Simulation summary

crystal & symmetry & system & theory & result \\
\hline
CsCdP & P6_3/mmc & - & r2SCAN+rVV10 & volume 32.0 Å³ per atom \\
K2NiSb2 & Cmcm & - & r2SCAN & volume 31.3 Å³ per atom \\
TlTaO3 & Fd-3m & - & r2SCAN & calculated least direct gap 1.45 eV \\
SrNiP & P6_3/mmc & spin-restricted & r2SCAN & bulk modulus 85 GPa \\